DFT results

r2SCAN gives Li₂AgRuF₈ (#65) a net moment of 0.00 μB per atom. r2SCAN gives CoIr3 (R-3m) a states at the Fermi level of 0.91 per eV per atom. r2SCAN+rVV10 gives PdBiSb (#11) a plasma frequency of 5.03 eV, a rms Fermi velocity of 7.52 ×10⁵ m/s, a resistivity times mean free path of 15.6 ×10⁻¹⁶ Ω m², a lowest plasma frequency of 4.50 eV, a highest plasma frequency of 5.38 eV and a resistivity times mean free path along best axis of 13.6 ×10⁻¹⁶ Ω m². r2SCAN predicts that Ac₂WN₄ (#12) has a hole mass (at 20° from c) of 1.3 m_e, a hole mass (at 20° from the normal to the bc plane) of 1.7 m_e and a hole mass (along b) of 2.2 m_e. r2SCAN predicts that SrAgAuIn (R3m) has a plasma frequency of 5.83 eV, a rms Fermi velocity of 8.73 ×10⁵ m/s, a resistivity times mean free path of 13.4 ×10⁻¹⁶ Ω m², a lowest plasma frequency of 4.12 eV, a highest plasma frequency of 6.52 eV and a resistivity times mean free path along best axis of 11.3 ×10⁻¹⁶ Ω m². r2SCAN predicts that BaLaPd₂In₄ (#38) has an electrons per atom (filled shells, Pd 4d) of 9.3, a band centre from the Fermi level (filled shells, Pd 4d) of -3.28 eV, an electrons per atom (filled shells, In 5s) of 1.2, a band centre from the Fermi level (filled shells, In 5s) of -5.68 eV, an electrons per atom (filled shells, In 5p) of 2.2 and a band centre from the Fermi level (filled shells, In 5p) of -2.58 eV. r2SCAN gives SrTi2F10 (C2/c) a shear modulus of 24.0 GPa, a Young's modulus of 62.8 GPa, a Poisson ratio of 0.31, a density of 3.71 g/cm³, a hydrostatic bulk modulus of 54.2 GPa and a universal anisotropy index of 1.7. HSE06 predicts that MnInF5 (C2/c) has a theoretical band gap of 3.74 eV. r2SCAN+rVV10 predicts that RbHgAuS2 (P2/c) has a volume of 27.3 Å³ per atom. r2SCAN predicts that VFe₈ (#139) has a magnetisation of 1.96 T and a spin polarisation at Fermi level of -35 %. r2SCAN with spin–orbit coupling gives TaNbFe (Ima2) an orbital moments (spins along b, Fe) of 0.043 μB and an orbital moments (spins along c, Fe) of 0.042 μB. r2SCAN gives Mg₅InGa₄ (#123) a mean Bader charge (Mg) of 1.53 e, a mean Bader charge (In) of -1.26 e and a mean Bader charge (Ga) of -1.60 e.